| Crystal | Space group | System | Theory | Result |
|---|---|---|---|---|
| HgMg₃Se₄ | P-43m, cubic | selenium-site sulfur, 1/16 substitution | r²SCAN | lattice constant a 5.985 Å; mean distance from the doped site to its 4 nearest neighbours 2.502 Å; change in volume per atom -0.882 % |
| MgPdY | - | (001) surface slab, ca. 13 Å thick, in the ordered crystal's own setting, outermost Y sites occupied by Lu | SOGGA | work function 3.24 eV |
| CrFrSe₂ | R3m, rhombohedral | - | r2SCAN+SOC | theoretical band gap 0.98 eV |
| CrHf₂N₄Ti | I-4m2, tetragonal | (100) slab, 8.8 Å thick | r2SCAN+rVV10 | work function 2.63 eV |